{"compound": "Rh-Cu-Ni-Al compound Rh4CuNi3Al4", "space_group": "Amm2, no. 38", "method": "N12", "remark": "doubtful: it relaxed to a cell whose proportions differ from the given one's by over 8%", "DOS near EF (about ±0.4 eV) [states/eV per atom]": 0.682, "formation energy referenced to the Fmmm phases of RhCuAl and RhNiAl [meV/atom]": 3.080}
{"compound": "Zr-Nb-Au compound Zr3Nb3Au2", "space_group": "R32, no. 155", "method": "DFT-LDA", "DOS near EF (about ±0.4 eV) [states/eV per atom]": 0.807}
{"compound": "HfNbCN", "space_group": "P3m1", "system": "Mo substituting for Hf (next to 6 N), 12.5% Mo", "method": "r2SCAN meta-GGA", "DOS near EF (about ±0.4 eV) [states/eV per atom]": 0.330}
{"compound": "B2 RuV", "system": "Ca at the vanadium position, 25% Ca doping", "method": "r2SCAN meta-GGA", "DOS near EF (about ±0.4 eV) [states/eV per atom]": 0.928}
{"compound": "cobalt hafnium silicide (Co2HfSi2)", "space_group": "I4/mmm, no. 139", "system": "Al at the Si position, substitution level 1/10", "method": "OFR2", "DOS near EF (about ±0.4 eV) [states/eV per atom]": 0.528}
{"compound": "cesium lead palladium chloride (Cs2PbPdCl6)", "space_group": "Fm-3m, no. 225", "system": "neutral Cl vacancy defect, 40-site supercell", "method": "DFT (PBEsol)", "DOS near EF (about ±0.4 eV) [states/eV per atom]": 0.312}
{"compound": "ordered Ba0.5Ca0.5NiSi", "space_group": "P4mm, no. 99", "system": "K at the Ba position, substitution level 1/4", "method": "DFT (PBEsol)", "DOS near EF (about ±0.4 eV) [states/eV per atom]": 0.705}
{"compound": "Y2CdGe2", "space_group": "P4/mbm", "system": "Hg substituting for Cd, 1 in 6", "method": "r2SCAN+SOC", "DOS near EF (about ±0.4 eV) [states/eV per atom]": 0.278}
{"compound": "Mo-Ru-Ir-Al compound Mo5RuIrAl", "space_group": "Pmm2, no. 25", "system": "neutral Mo vacancy defect (site 1 of 3), 32-site supercell", "method": "DFT-LDA", "DOS near EF (about ±0.4 eV) [states/eV per atom]": 0.775}
{"compound": "LaRhGa5", "space_group": "P4/mmm", "system": "neutral B interstitial, 28-atom cell", "method": "r2SCAN meta-GGA", "DOS near EF (about ±0.4 eV) [states/eV per atom]": 0.339}
{"compound": "Sc8CS4", "space_group": "R-3m, no. 166", "system": "neutral native C interstitial, 26-site supercell", "method": "BEEF-vdW", "DOS near EF (about ±0.4 eV) [states/eV per atom]": 0.521}
{"compound": "Ba-Zn-Al compound BaZnAl3", "space_group": "I4mm, no. 107", "system": "neutral Zn vacancy defect, 45-site supercell", "method": "HSE06 hybrid DFT", "DOS near EF (about ±0.4 eV) [states/eV per atom]": 0.308}
{"compound": "Ti-Nb-Co compound Ti3NbCo2", "space_group": "P4/mmm, no. 123", "method": "WC", "DOS near EF (about ±0.4 eV) [states/eV per atom]": 1.095}
{"compound": "palladium indium bismuth telluride (Pd7InBi2Te2)", "space_group": "I4/mmm, no. 139", "method": "DFT-LDA", "DOS near EF (about ±0.4 eV) [states/eV per atom]": 0.416}
{"compound": "gallium tin bismuth arsenide (Ga2Sn4BiAs)", "space_group": "I-4, no. 82", "method": "HSE06 hybrid DFT", "DOS near EF (about ±0.4 eV) [states/eV per atom]": 0.053, "formation energy referenced to the I-42d phases of GaSn2Bi and GaSn2As [meV/atom]": 12.90}
{"compound": "W-Al compound WAl12", "space_group": "Im-3, no. 204", "system": "Ti at the Al position, 8.33% Ti doping", "method": "r2SCAN+SOC", "DOS near EF (about ±0.4 eV) [states/eV per atom]": 0.454}
{"compound": "SrNi2Zn3", "space_group": "P6/mmm", "system": "Mn substituting for Ni, 1 in 12", "method": "r2SCAN meta-GGA", "DOS near EF (about ±0.4 eV) [states/eV per atom]": 0.501, "spin polarisation of the electronic states near the Fermi level [%]": -6.02, "total magnetization of the cell [μ_B]": 3.29, "largest atomic spin magnetic moment [μ_B]": 3.906}
{"compound": "Zr3Hf3CN5", "space_group": "P3m1, no. 156", "method": "rev-vdW-DF2", "DOS near EF (about ±0.4 eV) [states/eV per atom]": 0.288}
{"compound": "Mo-Co-Ir compound Mo8Co3Ir5", "space_group": "Fmm2, no. 42", "method": "r2SCAN meta-GGA", "DOS near EF (about ±0.4 eV) [states/eV per atom]": 0.799, "formation energy referenced to the Pmma phases of MoIr and MoCo [meV/atom]": 12.52}
{"compound": "palladium telluride (PdTe2)", "space_group": "P-3m1, no. 164", "system": "Re at the Pd position, substitution level 1/9", "method": "DFT (PBEsol)", "DOS near EF (about ±0.4 eV) [states/eV per atom]": 0.480}
{"compound": "Au-Ag-Ga compound AuAg4Ga", "space_group": "Amm2, no. 38", "system": "neutral Ag vacancy defect (site 3 of 4), 36-site supercell", "method": "r2SCAN meta-GGA", "DOS near EF (about ±0.4 eV) [states/eV per atom]": 0.266}
{"compound": "cubic Laves phase Ir2Pu", "system": "La at the Pu position, substitution level 1/8", "method": "DFT-LDA", "DOS near EF (about ±0.4 eV) [states/eV per atom]": 2.016, "spin polarisation of the electronic states near the Fermi level [%]": 68.45, "total magnetization of the cell [μ_B]": 33.25, "largest atomic spin magnetic moment [μ_B]": 4.685}
{"compound": "Sc4Ru2PdGa", "space_group": "R-3m", "method": "BEEF-vdW", "DOS near EF (about ±0.4 eV) [states/eV per atom]": 0.543}
{"compound": "magnesium silicide (Mg5Si3)", "space_group": "I4/mcm, no. 140", "system": "Ag at the Mg position (5-fold site), substitution level 1/40", "method": "DFT (PBEsol)", "DOS near EF (about ±0.4 eV) [states/eV per atom]": 0.351}